the gas-phase dissociation TiCl3(OiPr) → TiCl2(OiPr) + Cl was studied in ωB97M-V//ωB97X-D3(BJ) (remark: not checked against measurements), where its bond dissociation energy at 0 K equals 3.82 eV.
Within CCSD(T)//ωB97X-D3(BJ), the gas-phase dissociation AlHEt2 → AlHEt + C2H5 (remark: not checked against measurements) is found to have a bond dissociation energy at 0 K of 3.27 eV.
the gas-phase dissociation Zr(MeCp)Me(OMe) → Zr(MeCp)(OMe) + CH3 was studied in PBE0-D3(BJ)//ωB97X-D3(BJ) (remark: not checked against measurements), where its bond dissociation energy at 0 K equals 2.91 eV.
Within CCSD(T)//ωB97X-D3(BJ), the reaction SnF₂(OH)(g) → SnF(OH)(g) + F(g) (remark: not checked against measurements) is found to have a bond dissociation energy at 0 K of 2.68 eV.
the gas-phase dissociation AuBr → Au + Br was studied in CCSD(T)//ωB97X-D3(BJ) (remark: not checked against measurements; includes a large, rough spin-orbit shift), where its bond dissociation energy at 0 K equals 2.57 eV.
Within CCSD(T)//ωB97X-D3(BJ), the gas-phase dissociation Zr(OMe)2 → Zr(OMe) + OCH3 (remark: not checked against measurements; a ground state's spin is unsure) is found to have a bond dissociation energy at 0 K of 4.92 eV.
Within ωB97M-V//ωB97X-D3(BJ), the reaction NO₂(g) → NO(g) + O(g) (remark: not checked against measurements) is found to have a bond dissociation energy at 0 K of 3.10 eV.
Within r2SCAN-D4//ωB97X-D3(BJ), the gas-phase dissociation B(allyl)Cl2 → BCl2 + allyl (remark: not checked against measurements) is found to have a bond dissociation energy at 0 K of 3.37 eV.
Within B2GP-PLYP-D3(BJ)//ωB97X-D3(BJ), the gas-phase dissociation ZnEt(tBu) → Zn(tBu) + C2H5 (remark: not checked against measurements) is found to have a bond dissociation energy at 0 K of 2.62 eV.
the reaction ZnF₂(g) → ZnF(g) + F(g) was studied in r2SCAN-D4//ωB97X-D3(BJ) (remark: not checked against measurements), where its bond dissociation energy at 0 K equals 5.08 eV.
the gas-phase dissociation NbCl → Nb + Cl was studied in r2SCAN-D4//ωB97X-D3(BJ) (remark: not checked against measurements), where its bond dissociation energy at 0 K equals 4.51 eV.
the gas-phase dissociation AlMe2F → AlMeF + CH3 was studied in PBE0-D3(BJ)//ωB97X-D3(BJ) (remark: not checked against measurements), where its bond dissociation energy at 0 K equals 3.41 eV.
Within CCSD(T)//ωB97X-D3(BJ), CH₂FCH=CH₂ → CH₂FCHCH + H (gas phase) (parent molecule: 3-fluoropropene) (remark: not checked against measurements) is found to have a bond dissociation energy at 0 K of 4.74 eV.
the gas-phase dissociation TaCl3(OEt) → TaCl2(OEt) + Cl was studied in ωB97M-V//ωB97X-D3(BJ) (remark: not checked against measurements; spin-contaminated), where its bond dissociation energy at 0 K equals 4.23 eV.
the gas-phase dissociation CuCl(thf) → Cu(thf) + Cl (thf: tetrahydrofuran) was studied in PBE0-D3(BJ)//ωB97X-D3(BJ) (remark: not checked against measurements), where its bond dissociation energy at 0 K equals 4.76 eV.
Within B2GP-PLYP-D3(BJ)//ωB97X-D3(BJ), the gas-phase dissociation Ru(allyl)I(CO)3 → Ru(allyl)I(CO)2 + CO (remark: not checked against measurements) is found to have a bond dissociation energy at 0 K of 1.56 eV.
Within PBE0-D3(BJ)//ωB97X-D3(BJ), the gas-phase dissociation HfMe3 → HfMe2 + CH3 (remark: not checked against measurements; the spin-orbit correction may lower a closed shell slightly too much) is found to have a bond dissociation energy at 0 K of 3.13 eV.
Within PBE0-D3(BJ)//ωB97X-D3(BJ), the gas-phase dissociation MgMe2 → MgMe + CH3 (remark: not checked against measurements) is found to have a bond dissociation energy at 0 K of 2.56 eV.
Within B2GP-PLYP-D3(BJ)//ωB97X-D3(BJ), the gas-phase dissociation CrOF3 → CrF3 + O (remark: not checked against measurements; spin-contaminated) is found to have a bond dissociation energy at 0 K of 3.02 eV.
Within r2SCAN-D4//ωB97X-D3(BJ), the gas-phase dissociation RhMeF2 → RhF2 + CH3 (remark: not checked against measurements) is found to have a bond dissociation energy at 0 K of 2.09 eV.
the gas-phase dissociation HiPr-amd → (CH3)2CHNHC(CH3)NC(CH3)2 + H (parent molecule: N,N'-diisopropylacetamidine) was studied in B2GP-PLYP-D3(BJ)//ωB97X-D3(BJ) (remark: not checked against measurements), where its bond dissociation energy at 0 K equals 3.70 eV.
the gas-phase dissociation SiH3(Me-amd) → SiH2(Me-amd) + H (Me-amd: N,N'-dimethylacetamidinato) was studied in CCSD(T)//ωB97X-D3(BJ) (remark: not checked against measurements), where its bond dissociation energy at 0 K equals 3.89 eV.
Within PBE0-D3(BJ)//ωB97X-D3(BJ), the gas-phase dissociation ZnEt2(thf) → ZnEt2 + THF (thf: tetrahydrofuran) (remark: not checked against measurements) is found to have a bond dissociation energy at 0 K of 0.30 eV.
the gas-phase dissociation Rh(C5Me5) → Rh + C5Me5 was studied in r2SCAN-D4//ωB97X-D3(BJ) (remark: not checked against measurements; a ground state's spin is unsure; an atom's spin-orbit lowering may be too small), where its bond dissociation energy at 0 K equals 2.90 eV.